First-principles data

With rev-vdW-DF2//r2SCAN+rVV10, we obtain for MoO2Cl2 adsorbed on a full inhibitor layer of acetylacetone (enol) (bound by Hacac → C5H7O2* + H*; 0.7 per nm²) on a-SiO2 (4.1 OH/nm²) (1.45 nm² supercell) (remark: not checked against measurements; one patch of a glass that a learned potential made; the slab has a lower form) an energy of molecular adsorption, with negative values meaning bound of -0.81 eV.
With rev-vdW-DF2//r2SCAN+rVV10, we obtain for tetrakis(dimethylamido)molybdenum adsorbed on a full inhibitor layer of bis(dimethylamino)dimethylsilane (bound by SiMe2(NMe2)2 + H* → SiC4H12N* + C2H7N; 1.8 per nm²), less one molecule per cell, on amorphous Al2O3 with 7.2 OH per nm² (1.11 nm² cell) (remark: not checked against measurements; includes a rearrangement of the surface; its electronic state is in doubt; one patch of a glass that a learned potential made; the slab has a lower form) an energy of molecular adsorption, with negative values meaning bound of -1.07 eV.
Calculations on tricarbonyl(trimethylenemethane)ruthenium adsorbed on a full inhibitor layer of ethanethiol (bound by EtSH → C2H5S* + ½ H2; 5.0 per nm²) on clean TiN(100) (1.78 nm² supercell) with r2SCAN+rVV10 (remark: not checked against measurements; its electronic state is in doubt) yield an energy of molecular adsorption, with negative values meaning bound of -0.43 eV.
With rev-vdW-DF2//r2SCAN+rVV10, we obtain for (cyclopentadienyl)tris(dimethylamido)hafnium adsorbed on a full inhibitor layer of trimethoxy(propyl)silane (bound by Si(nPr)(OMe)3 + H* → SiC5H13O2* + CH4O; 2.5 per nm²) on a-HfO2 (6.7 OH/nm²) (1.19 nm² supercell) (remark: not checked against measurements; one patch of a glass that a learned potential made) an energy of molecular adsorption, with negative values meaning bound of -0.61 eV.
With optB88-vdW//r2SCAN+rVV10, we obtain for tetrakis(dimethylamido)hafnium adsorbed on a full inhibitor layer of hexafluoroacetylacetone (enol) (bound by Hhfac → C5HO2F6* + ½ H2; 2.0 per nm²), less one molecule per cell, on bare W(110) surface (1.48 nm² supercell) (remark: not checked against measurements) an energy of molecular adsorption, with negative values meaning bound of -1.47 eV.
With ωB97M-V//r2SCAN+rVV10, we obtain for trichloro(cyclopentadienyl)hafnium adsorbed on β-Si3N4(0001) surface with OH and NH densities of 6.0 and 6.0 nm⁻², respectively (1.50 nm² supercell) (remark: not checked against measurements; includes a surface proton's move; the slab has a lower form) an energy of molecular adsorption, with negative values meaning bound of -1.33 eV.
Calculations on tricarbonyl(2,3-dimethylbutadiene)ruthenium adsorbed on a full inhibitor layer of acetylacetone (enol) (bound by Hacac → C5H7O2* + ½ H2; 2.5 per nm²), less one molecule per cell, on bare Ru(0001) surface (1.57 nm² supercell) with rev-vdW-DF2//r2SCAN+rVV10 (remark: not checked against measurements; it binds more strongly between the inhibitors; the inhibitors move aside, over an unknown barrier) yield an energy of molecular adsorption, with negative values meaning bound of -0.69 eV.
With HSE06-D3(BJ)//r2SCAN+rVV10, we obtain for bis(ethylcyclopentadienyl)ruthenium adsorbed on a full inhibitor layer of trimethoxy(propyl)silane (bound by Si(nPr)(OMe)3 + H* → SiC5H13O2* + CH4O; 2.0 per nm²), less one molecule per cell, on a-TiO2 (4.1 OH/nm²) (1.46 nm² supercell) (remark: not checked against measurements; one patch of a glass that a learned potential made) an energy of molecular adsorption, with negative values meaning bound of -1.10 eV.
With rev-vdW-DF2//r2SCAN+rVV10, we obtain for tetrakis(dimethylamido)hafnium adsorbed on a full inhibitor layer of 2,2,6,6-tetramethyl-3,5-heptanedione (enol) (bound by Hthd → C11H19O2* + ½ H2; 1.3 per nm²) on bare Cu(111) surface (1.48 nm² supercell) (remark: not checked against measurements; the inhibitors move aside, over an unknown barrier) an energy of molecular adsorption, with negative values meaning bound of -0.83 eV.
With rev-vdW-DF2//r2SCAN+rVV10, we obtain for (diisopropylamino)silane adsorbed on a full inhibitor layer of (dimethylamino)trimethylsilane (bound by SiMe3(NMe2) → SiC5H14N* + ½ H2; 2.0 per nm²) on bare Mo(110) surface (1.54 nm² supercell) (remark: not checked against measurements; its electronic state is in doubt) an energy of molecular adsorption, with negative values meaning bound of -0.35 eV.
With r2SCAN+rVV10, we obtain for (cyclopentadienyl)trimethoxohafnium adsorbed on hydroxylated m-ZrO2(-111) slab carrying 4.5 bridging OH per nm² (1.33 nm² supercell) (remark: not checked against measurements; includes a rearrangement of the surface) an energy of molecular adsorption, with negative values meaning bound of -3.55 eV.
Calculations on (cyclopentadienyl)tris(dimethylamido)hafnium adsorbed on AlN(0001) with 0.75 ML NH2 + 0.25 ML NH3 on the surface Al atoms (1.00 nm² supercell) with optB88-vdW//r2SCAN+rVV10 (remark: not checked against measurements; the polar slab has an unscreened field) yield an energy of molecular adsorption, with negative values meaning bound of -1.00 eV.
With rev-vdW-DF2//r2SCAN+rVV10, we obtain for MoCl5 adsorbed on a full inhibitor layer of butanal (bound by butanal → C4H7O* + H*; 3.8 per nm²), less one molecule per cell, on clean C54-TiSi2(001) (1.57 nm² supercell) (remark: not checked against measurements; a better pose may have been missed; the slab has a lower form) an energy of molecular adsorption, with negative values meaning bound of -1.67 eV.